{"compound": "vacuum-separated HfO2 (001) slab containing 4 cation planes and constructed from the tetragonal structure (space group P42/nmc)", "system": "hkl relative to a 3.6 Å × 3.6 Å × 5.2 Å cell, unpassivated", "method": "HSE06 on r²SCAN+rVV10 geometries", "remark": "not checked against measurements; it may have no barrier to the lower form; only metastable; the k-mesh can miss a band edge", "electron affinity (from the bulk band edge, mean of both faces) [eV]": 2.67}
{"compound": "a free-standing (110) film of 4 cation layers cut from tetragonal (P42/nmc) Hf0.5Zr0.5O2", "system": "indexed on a 3.6 × 3.6 × 5.2 Å cell, Hf and Zr in alternate planes, in-plane lattice relaxed, with areas as cut, bare, held to its symmetry", "method": "one-shot HSE06 on r²SCAN+rVV10 orbitals and geometries", "remark": "not checked against measurements; keeps its phase only while its symmetry is held; the k-mesh can miss a band edge", "electron affinity (from the bulk band edge, mean of both faces) [eV]": 3.05}
{"compound": "a free-standing (-101) film of 8 cation layers cut from monoclinic (P21/c) ZrO2", "system": "at +1.5% biaxial strain, bare", "method": "HSE06 on r²SCAN+rVV10 geometries", "remark": "not checked against measurements; the k-mesh can miss a band edge", "electron affinity (from the bulk band edge, mean of both faces) [eV]": 1.96}